| compound | system | functional | remark | surface stress along the cell's 4.77 Å edge (positive if tensile) [N/m] | surface stress perpendicular to the cell's 4.77 Å edge (positive if tensile) [N/m] | magnitude of the shear surface stress along the cell's 4.77 Å edge [N/m] |
|---|---|---|---|---|---|---|
| a free-standing (100) film of 8 cation layers cut from α-PbO2-type (Pbcn) GeO2 | indexed on a 4.3 × 5.3 × 4.8 Å cell, bare | r²SCAN+rVV10 | not checked against measurements | -4.39 | -1.81 | 0.00 |